First-principles data

* monoclinic ZrO2 (P2_1/c, #14), complex of an Al dopant on a Zr site and a Ta dopant on a Zr site, charge -1, spin 1/2, about C1 symmetry, nucleus: O with 1 Ta at 2.02 Å and 2 Zr at 2.12 to 2.14 Å, 2.02 Å from the atom with the most spin: HSE06 ¹⁷O principal hyperfine coupling constant (smallest in magnitude) -2.12 MHz, ¹⁷O principal hyperfine coupling constant (middle by magnitude) 5.03 MHz, ¹⁷O A-tensor eigenvalue of largest magnitude 6.83 MHz, core-polarisation term of the isotropic ¹⁷O HFCC 0.29 MHz
* ferroelectric orthorhombic HfO2, complex of a Sr dopant on a Hf site and a Ta dopant on a Hf site, charge 0, spin 1/2, about C1 symmetry, nucleus: O with 1 O at 2.08 Å and 4 Hf at 2.19 to 2.31 Å, 2.08 Å from the atom with the most spin: HSE06 (remark: this charge is never the stable one; the electron may be partly the host's own) ¹⁷O principal hyperfine coupling constant (smallest in magnitude) -15.9 MHz, ¹⁷O principal hyperfine coupling constant (middle by magnitude) -16.4 MHz, ¹⁷O A-tensor eigenvalue of largest magnitude -192 MHz, core-polarisation term of the isotropic ¹⁷O HFCC 49.9 MHz
* alpha-Al2O3 (R-3c), Hf on Al's site next to interstitial O, charge +2, spin 1/2, about C1 symmetry, nucleus: O with 1 O at 1.35 Å and 3 Al at 1.90 to 2.14 Å, 1.35 Å from the atom with the most spin: HSE06 ¹⁷O principal hyperfine coupling constant (smallest in magnitude) 12.6 MHz, ¹⁷O principal hyperfine coupling constant (middle by magnitude) 17.8 MHz, ¹⁷O A-tensor eigenvalue of largest magnitude -72.5 MHz, core-polarisation term of the isotropic ¹⁷O HFCC 20.8 MHz
* HfSiO4 (I41/amd), vanadium (V, which isn't a vacancy) on Hf's site, charge -2, spin 3/2, about C2v symmetry, nucleus: O with 1 Si at 1.60 Å, 1 Hf at 2.16 Å and 1 V at 2.22 Å, 2.22 Å from the atom with the most spin, mean of 2 alike: HSE06 ¹⁷O principal hyperfine coupling constant (smallest in magnitude) -4.75 MHz, ¹⁷O principal hyperfine coupling constant (middle by magnitude) -5.62 MHz, ¹⁷O A-tensor eigenvalue of largest magnitude -6.98 MHz, core-polarisation term of the isotropic ¹⁷O HFCC 0.03 MHz